| formula | symmetry | method | result |
|---|---|---|---|
| Sc3MgRu2 | P4/mmm, No. 123 | r2SCAN | modulus of rigidity 44 GPa; Young's modulus E 113 GPa |
| CoHF3 | P21/c, No. 14 | r²SCAN+U | modulus of rigidity 21 GPa; Young's modulus E 55 GPa |
| CoGa2 | P4/mmm | r2SCAN | modulus of rigidity 72 GPa |
| Pd5TlSe | P4/mmm, No. 123 | r2SCAN | modulus of rigidity 35 GPa; Young's modulus E 98 GPa |
| ThNi2Si2 | P4/nmm | r2SCAN | modulus of rigidity 89 GPa; Young's modulus E 226 GPa |
| TbRhGe | Pnma, No. 62 | r2SCAN | modulus of rigidity 57 GPa; Young's modulus E 148 GPa |
| BaMg4Ge3 | P4/mmm, No. 123 | r2SCAN | modulus of rigidity 45 GPa; Young's modulus E 105 GPa |
| SbS | Pbcn, No. 60 | r²SCAN+D4 | modulus of rigidity 16 GPa; Young's modulus E 38 GPa |
| Co3ZnGa4 | Pmmm, No. 47 | r2SCAN | modulus of rigidity 52 GPa; Young's modulus E 140 GPa |
| CaMg2F6 | C2/m, No. 12 | r2SCAN | modulus of rigidity 35 GPa; Young's modulus E 90 GPa |
| Zr8C4O | P-4m2, No. 115 | r2SCAN | modulus of rigidity 107 GPa; Young's modulus E 264 GPa |
| gamma-CuTi-type ZrAg | - | r2SCAN | modulus of rigidity 51 GPa; Young's modulus E 133 GPa |
| Hg2TeSe | R3m, No. 160 | r²SCAN+rVV10 | modulus of rigidity 12 GPa; Young's modulus E 33 GPa |
| LaYSe3 | Cmcm | r2SCAN | modulus of rigidity 28 GPa; Young's modulus E 74 GPa |
| ZrInAl | I41/amd, No. 141 | PBEsol | modulus of rigidity 67 GPa; Young's modulus E 165 GPa |
| RbSb | P21/c | r²SCAN+rVV10 | modulus of rigidity 7 GPa; Young's modulus E 17 GPa |